DFT results

When the Mössbauer signal from 121Sb nuclei in orthorhombic CuLa$_2$S$_5$Sb (space group Ima2, orthorhombic) is calculated with DFT (r2SCAN), the isomer shift against InSb (Sb) is -4.57 mm/s, the quadrupole coupling (Sb) is 10.16 mm/s, the field gradient Vzz (Sb) is -23.2 ×10²¹ V/m² and the field gradient's asymmetry (Sb) is 0.20.